Simulation summary

r2SCAN gives a neutral Sr monovacancy (VSr) in SrHgO2 (R-3m) (28-atom cell, from the pure elements) (remark: doubtful: it includes the strain energy of another functional's geometry) an energy of formation of 10.34 eV. r2SCAN+D3(BJ) gives Ir3Zn (I4/mmm) a density of electronic states g(E) within roughly 0.2 eV on either side of the Fermi level of 0.512 states/eV per atom and an avg. Fermi velocity v_F of 4.989 10⁵ m/s. PET-OMat-S (machine-learned potential) predicts that the (100) surface of SrNi2Si2N (I4/mmm) (5.7 Å film) has a specific surface energy of 1.31 J m-2. PBEsol predicts that the (100) surface of Mn3Zn2Ga2 (C2/m) (4.5 Å film) (remark: doubtful) has a DOS spin polarization near E_F of -28.90 %. HSE06 predicts that NbWMn4 (P-3m1) has a calculated energy band gap of 0.00 eV. r2SCAN+SOC gives AuAgCu2 (Pmmm) an atomic volume of 14.4 Å3/atom. vdW-DF3-opt2 predicts that neutral interstitial La (La_i) in La2Ta2O5Se2 (I4/mmm) (33-atom cell, from the pure elements) (remark: doubtful: it includes the strain energy of another functional's geometry) has an energy of formation of -1.53 eV. r2SCAN gives the (100) surface of Y2PdGe2 (P4/mbm) (6.8 Å film) a work function Φ of 3.46 eV. HSE06 predicts that ScHfIrPd (F-43m) has a density of electronic states g(E) within roughly 0.2 eV on either side of the Fermi level of 0.408 states/eV per atom and an avg. Fermi velocity v_F of 6.138 10⁵ m/s. r2SCAN+rVV10 predicts that a neutral Sr monovacancy (VSr) (site 1 of 2) in Sr4HfCoO8 (Cmmm) (28-atom cell, from the pure elements) (remark: doubtful: it includes the strain energy of another functional's geometry) has an energy of formation of 8.24 eV. OFR2 predicts that a neutral Se monovacancy (VSe) (site 1 of 2) in Sc4TeSe3 (Pmmm) (32-atom cell) has a density of electronic states g(E) within roughly 0.4 eV on either side of the Fermi level of 0.701 states/eV per atom. MS0 gives Ta10IrPd (P-1) a formation energy of -0.22 eV/atom. PBEsol gives the (010) surface of Ca2Cu2Si (C2/c) (11.0 Å film) a specific surface energy of 0.96 J m-2. r2SCAN predicts that a neutral Co monovacancy (VCo) in Fe3Co (P4/nmm) (32-atom cell) has a mean radial displacement of the defect's first coordination shell (positive outward) of -0.075 Å and a largest atomic shift in the host crystal of 0.079 Å. BEEF-vdW gives a neutral Te vacancy in IrPd2Te6 (P-31m) (27-atom cell, from the pure elements) (remark: doubtful: it includes the strain energy of another functional's geometry) an energy of formation of 1.49 eV. PET-MAD-S 1.6 (machine-learned potential) gives In8AlGaP6Sb4 (C2) an atomic volume of 28.0 Å3/atom. MS-PBEl predicts that the (10-11) surface of Zr3O2 (R-3c) (6.9 Å film) has a density of electronic states g(E) within roughly 0.2 eV on either side of the Fermi level of 0.680 states/eV per atom. LDA predicts that BaTa2O6 (C2/m) (remark: doubtful: it includes the strain energy of another functional's geometry) has a formation energy of -3.37 eV/atom. r2SCAN predicts that a neutral La vacancy in LaCr2Si2C (P4/mmm) (24-atom cell) has a largest atomic shift in the host crystal of 0.114 Å. r2SCAN+D3(BJ) gives Br replacing I (BrI) in Cs2CaCl2I2 (I4/mmm) (1 in 10) an energy of substitution of -0.45 eV. r2SCAN gives a neutral Al monovacancy (VAl) in Zr3CuAl3Ge2 (P-62m) (27-atom cell, from the pure elements) an energy of formation of 1.97 eV. r2SCAN predicts that a B dopant on a Zn site (site 1 of 2) in ordered Mg0.5Zn0.5O (No. 51) (1 in 8) has an energy of substitution of 3.00 eV. HSE06 gives the (010) surface of BaAg5Ga2 (Immm) (3.8 Å film) a work function Φ of 3.71 eV. r2SCAN predicts that a neutral Fe-on-Mn antisite defect (FeMn) (site 2 of 2) in Mn3FeNi12 (Cmmm) (32-atom cell) has a mean radial displacement of the defect's first coordination shell (positive outward) of -0.021 Å and a largest atomic shift in the host crystal of 0.021 Å. optB86b-vdW gives the (110) surface of Nb3In (P4/mmm) (9.6 Å film) (remark: doubtful) a density of electronic states g(E) within roughly 0.2 eV on either side of the Fermi level of 0.996 states/eV per atom. LDA predicts that a two-dimensional crystal of GaSe2 (P-1) (4 layers) (remark: doubtful: the gap is so narrow that the bands may be inverted) has a m_e* of 0.23 m_0. r2SCAN predicts that the (11-20) surface of CdS (R3m) (4.1 Å film) has an ionization potential (IP) of 6.34 eV. As measured, CdS (P63mc) has an ionisation energy of 7.21 eV. r2SCAN+D3(BJ) predicts that TaTi2Sn2Se10 (C2/m) has an atomic volume of 24.1 Å3/atom. PBEsol predicts that the neutral H interstitial (H_i) in NbMoCr2C2 (P4mm) (24-atom cell) has a density of electronic states g(E) within roughly 0.4 eV on either side of the Fermi level of 0.642 states/eV per atom. LDA predicts that a neutral C interstitial in TaMo3Ge4Si4 (Pm) (24-atom cell, from the pure elements) (remark: doubtful: it includes the strain energy of another functional's geometry) has an energy of formation of 2.46 eV. optB86b-vdW predicts that Pd substituting for Ru in YRuIrSi2 (I-4m2) (20% Pd) has a density of electronic states g(E) within roughly 0.4 eV on either side of the Fermi level of 0.366 states/eV per atom. DD-r2SCANH gives ZnCdO4 (P21/c) a calculated energy band gap of 4.67 eV.